TaGa₂AsO₈ in Cmmm, orthorhombic, -2.4% biaxial strain in the (010) plane / r²SCAN (remark: without LO-TO splitting) / highest zone-center phonon frequency: 966 cm⁻¹
Ca₂SrP₂ in P3̄m1, trigonal / HSE / lattice constant a: 4.699 Å / lattice constant c: 7.491 Å / density: 2.663 g/cm³ / mean distance to the nearest neighbour: 2.920 Å / mean distance from Sr to its 6 nearest neighbours: 3.276 Å
Al₂GaScN₄ in P4̄2m, tetragonal / WC / volume: 11.7 Å³ per atom
Zn₂Mg₂S₃Se in P3m1, trigonal / PBEsol+D3 / formation energy: -1.11 eV per atom
L12 Cu₃Pt, +2.4% biaxial strain in the (001) plane / GGA-PBEsol / lowest optical phonon at the zone centre (negative if imaginary): 129.1 cm⁻¹
ordered CaAs₀.₂₅P₂.₇₅ in P1, triclinic / GGA-PBEsol / formation energy: -0.58 eV per atom
Ga₂BP₃ in P3m1, trigonal / GGA-PBEsol (remark: doubtful) / mean electronic relative permittivity: 10.72 / mean lattice thermal conductivity at 300 K: 31.28 W/(m K) / lattice thermal conductivity across the c axis at 300 K: 30.76 W/(m K) / lattice thermal conductivity along the c axis at 300 K: 32.32 W/(m K) / mean lattice thermal conductivity at 300 K with a single isotope of each element: 32.88 W/(m K) / long-wavelength refractive index (mean over directions): 3.274
Ti₃AsN₂ in P6₃/mmc, hexagonal / GGA-PBEsol / resistivity at 300 K: 40.3 μΩ cm
GeSi4C5 in R3m / r²SCAN / mean electron effective mass: 0.30 electron masses
AuRbS₂ in Pmmm, orthorhombic / r²SCAN / volume: 28.2 Å³ per atom
RhAgNa₂Cl₆ in R3, rhombohedral / GGA-PBEsol (remark: without LO-TO splitting) / highest zone-center phonon frequency: 323 cm⁻¹
GaAl2As3 in Immm / LDA / lowest optical phonon at the zone centre (negative if imaginary): 77.87 cm⁻¹
CrRbSe₂ in I4̄m2, tetragonal / GGA-PBEsol / density of states within about 0.2 eV of the Fermi level: 0.489 states/eV per atom / mean Fermi velocity: 2.951 10⁵ m/s / spin polarisation near the Fermi level: 99.98 % / shear modulus (Hill average): 14.65 GPa / Young's modulus (Hill average): 38.00 GPa / elastic constant C11: 52.32 GPa
HfLa₂MgO₆ in R3, rhombohedral / GGA-PBEsol / lowest optical phonon at the zone centre (negative if imaginary): 25.39 cm⁻¹ / mean electronic relative permittivity: 4.767 / long-wavelength refractive index (mean over directions): 2.183 / birefringence (extraordinary less ordinary index): -0.091
SnSi₂ in Imma, orthorhombic, -2.25% biaxial strain in the (001) plane / r²SCAN / longest distance from Sn to its first shell of neighbours: 2.756 Å / strain normal to the (001) plane: 1.989 %
CaMg3Zn in I4mm / GGA-PBEsol / formation energy: -0.05 eV per atom
Cd3HgZn2Te5Se in Cm / PET-OMat-S (machine-learned potential) / transverse speed of sound in a polycrystal: 1.667 km/s / elastic Debye temperature: 173.2 K
AlGaHgTe₂SSe in P1, triclinic / PBE0 (remark: doubtful: it includes the strain energy of another functional's geometry) / energy of mixing from HgGaAlS3Se and HgGaAlTe3Se in the P1 structure: 12.37 meV/atom
MoTa₂HfO₆ in R3, rhombohedral / MS-PBEl / density of states within about 0.2 eV of the Fermi level: 0.669 states/eV per atom / largest spin moment on one atom: 0.000 μB
MgCd₄S₄Se in R3m, rhombohedral / PBEsol+D3 / calculated smallest direct gap: 1.035 eV
RbLiTe in F4̄3m, cubic / r²SCAN / volume: 40.1 Å³ per atom
PtPdCd₂Ca in Cmcm, orthorhombic / PET-MAD-S 1.6 (machine-learned potential) / volume: 21.5 Å³ per atom
Rb₃CsBr₃I in Amm2, orthorhombic / DD-PBE0 / calculated band gap: 6.71 eV
AlIn₅N₄As₂ in P3m1, trigonal / LDA / density of states within about 0.4 eV of the Fermi level: 0.169 states/eV per atom